Calculated properties

When the (0 0 1) surface of orthorhombic Sm(CO₃)(OH) in P2₁2₁2₁, orthorhombic is calculated with r2SCAN meta-GGA, the surface energy γ is 0.4 J/m2. When the (1 0 3) surface of Mg₂₄Ni₃O₃₂PbZn₄ in I4/mmm, tetragonal is calculated with r2SCAN+U (remark: perhaps lowered by a distortion), the surface energy γ is 1.3 J/m2. We ran r2SCAN meta-GGA on the (11-20) surface of GaInMgO₄ in R3m, rhombohedral and found that its surface energy γ is 1.4 J/m2. When the (0 0 1) surface of Mg₃SrTe₁₆Zn₁₂ in I-4m2, tetragonal is calculated with r2SCAN meta-GGA, the surface energy γ is 0.4 J/m2.